Calculated properties

Within DFT (PBE), SnGeSi$_2$O$_8$ (Immm) is found to have a lattice constant a of 5.784 Å, a lattice constant b of 6.208 Å, a lattice constant c of 6.380 Å, a density of 5.444 g/cm³ and a mean distance to the nearest neighbour of 1.840 Å.

Within DFT (PBEsol), FeMgCaH$_6$ (F$\bar{4}$3m) (ε$_{biax}$ = -0.75% in the (110) plane) is found to have a lowest optical phonon at the zone centre (negative if imaginary) of 180.4 cm⁻¹.